Formula; Space group; System; Theory; Energy change on hydrolysis to give CH₄ [eV per H₂O]
UBC; Pnma; anion: C; r2SCAN meta-GGA; -3.06